{"formula": "diamond cubic Si", "sg": "Fd-3m", "case": "substitutional Be impurity, charge -1, spin 1/2, about Cs symmetry, nucleus: Si with 4 Si at 2.36 to 2.37 Å, 3.91 Å from the atom with the most spin, mean of 2 alike", "xc": "DFT-HSE06", "remark": "probably depends on the cell's size", "integrated spin magnetization in the atom's Voronoi volume [electrons]": 0.028, "net s-electron spin within the atom's projector augmented-wave sphere [electrons]": 0.001, "spin-up minus spin-down p occupation in the atom's PAW sphere [electrons]": 0.013, "d-orbital spin population in the atom's PAW sphere [electrons]": 0.001}
{"formula": "HfZrO4", "sg": "Pc", "case": "Si on Hf's site next to Ta on Hf's site, polar orthorhombic phase, Hf and Zr in alternate (001) planes, charge 0, spin 1/2, about C1 symmetry, nucleus: Ta with 7 O at 1.95 to 2.39 Å, part of the defect and with the most spin", "xc": "DD-PBE0 on HSE06 geometries", "remark": "this charge is never the stable one", "integrated spin magnetization in the atom's Voronoi volume [electrons]": 0.662}
{"formula": "polar orthorhombic HfO2", "sg": "Pca2_1", "case": "H interstitial defect next to a N-for-O substitution, charge -1, spin 1/2, on the O site with 3 Hf at a mean 2.10 Å, about C1 symmetry, nucleus: Hf with 7 O at 2.06 to 2.26 Å, with the most spin", "xc": "r²SCAN on HSE06 geometries", "remark": "this charge is never the stable one; the electron may be partly the host's own", "integrated spin magnetization in the atom's Voronoi volume [electrons]": 0.248}
{"formula": "4H-SiC", "sg": "P63mc", "case": "Be on Si's site next to Be on Si's site, 4H polytype, charge -1, spin 1/2, on the hexagonal site of Si and the hexagonal site of Si, about C1 symmetry, nucleus: Si with 4 C at 1.86 to 1.90 Å, 1.86 Å from the atom with the most spin", "xc": "PBEsol on HSE06 geometries", "integrated spin magnetization in the atom's Voronoi volume [electrons]": 0.008}
{"formula": "diamond-cubic Ge", "sg": "Fd-3m", "case": "Mo on Ge's site, at the measured lattice, charge 0, spin 1, about Td symmetry, nucleus: Ge with 3 Ge at 2.45 Å and 1 Mo at 2.49 Å, 2.49 Å from the atom with the most spin, mean of 4 alike", "xc": "DD-PBE0 on HSE06 geometries", "integrated spin magnetization in the atom's Voronoi volume [electrons]": 0.000}
{"formula": "hafnon (HfSiO4)", "case": "P-for-Si substitution next to a N-for-O substitution, charge -1, spin 1/2, about C1 symmetry, nucleus: O with 1 Si at 1.61 Å and 2 Hf at 2.18 to 2.19 Å, 2.19 Å from the atom with the most spin, the higher in isotropic coupling's size of 2 such", "xc": "r²SCAN on HSE06 geometries", "remark": "this charge is never the stable one", "integrated spin magnetization in the atom's Voronoi volume [electrons]": 0.035}
{"formula": "hexagonal La2O3", "sg": "P-3m1", "case": "O vacancy next to a Hf-for-La substitution, charge -3, spin 1, on the O site with 4 La at a mean 2.39 Å, about Cs symmetry, nucleus: La with 7 O at 2.39 to 2.82 Å, 6.58 Å from the atom with the most spin", "xc": "PBEsol on HSE06 geometries", "remark": "the ground state is unsure", "integrated spin magnetization in the atom's Voronoi volume [electrons]": -0.002}
{"formula": "rutile SnO2", "sg": "P42/mnm", "case": "Zn on Sn's site, charge -1, spin 1/2, about Cs symmetry, nucleus: Sn with 6 O at 2.06 to 2.07 Å, 3.72 Å from the atom with the most spin", "xc": "DD-PBE0 on HSE06 geometries", "integrated spin magnetization in the atom's Voronoi volume [electrons]": 0.000}
{"formula": "low quartz (SiO2)", "case": "Mg-for-Si substitution next to a Mg-for-Si substitution, charge -1, spin 1/2, about C1 symmetry, nucleus: Si with 4 O at 1.60 to 1.70 Å, 2.63 Å from the atom with the most spin", "xc": "PBEsol on HSE06 geometries", "integrated spin magnetization in the atom's Voronoi volume [electrons]": 0.005}
{"formula": "zinc blende GaAs", "sg": "F-43m", "case": "Ta-for-Ga substitution, charge 0, spin 1, about Td symmetry, nucleus: Ta with 4 As at 2.52 Å, part of the defect and with the most spin", "xc": "r²SCAN on HSE06 geometries", "integrated spin magnetization in the atom's Voronoi volume [electrons]": 1.459}
{"formula": "cubic Y2O3", "sg": "Ia-3", "case": "O vacancy next to a N-for-O substitution, charge 0, spin 1/2, about C1 symmetry, nucleus: Y with 4 O at 2.20 to 2.34 Å and 1 N at 2.25 Å, 4.25 Å from the atom with the most spin", "xc": "PBEsol on HSE06 geometries", "integrated spin magnetization in the atom's Voronoi volume [electrons]": 0.165}
{"formula": "monoclinic ZrO2", "sg": "P2_1/c", "case": "Ta-for-Zr substitution next to a La-for-Zr substitution, charge -1, spin 1/2, about C1 symmetry, nucleus: Zr with 7 O at 2.05 to 2.27 Å, 3.41 Å from the atom with the most spin", "xc": "PBEsol on HSE06 geometries", "integrated spin magnetization in the atom's Voronoi volume [electrons]": 0.019}
{"formula": "wurtzite GaN", "case": "Mn-for-Ga substitution next to a F-for-N substitution, charge +1, spin 5/2, about Cs symmetry, nucleus: F with 3 Ga at 2.14 to 2.22 Å and 1 Mn at 2.29 Å, part of the defect, 2.29 Å from the atom with the most spin", "xc": "PBEsol on HSE06 geometries", "integrated spin magnetization in the atom's Voronoi volume [electrons]": 0.075}